DFT results

Calculations on the CaZn2AlSi(100) surface (space group I-4m2, no. 119) (t_film = 8.0 Å) with r2SCAN meta-GGA yield an E_vac − E_F of 4.0 eV.
With GGA-PBEsol, we obtain for the SrCa2MgAu4(10-10) surface (space group R-3m, no. 166) (t_film = 7.2 Å) (remark: doubtful) a near-Fermi-level density of states (DOS, window half-width ≈ 0.2 eV) of 0.560 states/eV per atom.
With EAM (force field), we obtain for MoFe2Pt3 (space group P4/mmm, no. 123) a cell volume per atom of 14 Å^3/atom.
Calculations on a Lu_{Y} center (next to 2 Ir and 4 Te) in Y4IrTe3 (space group Cmmm, no. 65) (1 of 16 replaced) with optB88-vdW yield a near-Fermi-level density of states (DOS, window half-width ≈ 0.4 eV) of 0.629 states/eV per atom.
With PET-OMat-S (machine-learned potential), we obtain for Ga2Al2BN5 (space group Imm2, no. 44) a bulk modulus B of 205 GPa.
Calculations on the Au4ZnGe(010) surface (space group Fddd, no. 70) (t_film = 8.9 Å) with vdW-DF2 (remark: doubtful: it includes the strain energy of another functional's geometry) yield a surface energy γ of 0.1 J m⁻².
Calculations on a neutral Nb vacancy (site 3 of 6) in Nb14WPt (space group Cmmm) (32-atom cell, from the pure elements) with PET-OMAD-S (machine-learned potential) yield an E_f of 2.9 eV.
With MACE-MPA-0+D3(BJ) (machine-learned potential), we obtain for a V_{Ac}^{0} center in Ac2O3 (actinium(III) oxide) (space group P-3m1, no. 164) (30-atom simulation cell, Ac-rich chemical potentials) an E_f of 11.8 eV.